Crystal  System  Theory  Remark  Ga 2p3/2 binding energy (referenced to the vacuum level of the adsorbate-free surface, calibrated to one measured line) [eV]
InGaZnO4 (amorphous, bare surface)  surface Ga atom (bonded to 4 O, and to C of the adsorbate; 0.9 Å below the adsorbate-free surface's top heavy atom) beside intact adsorbed MgCp2, adsorbed at a surface density of 0.86 × 10¹⁴ per cm²  PBEsol ΔSCF on r2SCAN+rVV10 geometries  its lab check passed, but had no case like this; one small patch, and a learned potential made the glass; partly dissociated, with a bond stretched by over 18%; its calibration, in a metal, may not carry over; at best metastable, as a reacted form is lower  1122.62